{"formula": "isolated osmium adatom on an unsupported 2H-MoTe2 monolayer", "xc": "rev-vdW-DF2", "remark": "the same atoms are lower as another defect; not checked against measurements", "formation energy when neutral (from hcp Os) [eV]": 5.66}